Calculations on the 119Sn Mössbauer spectrum of Mg4Pd5Sn4 [R3m] with r2SCAN yield a mean isomer shift against CaSnO3 or SnO2 of 1.75 mm/s.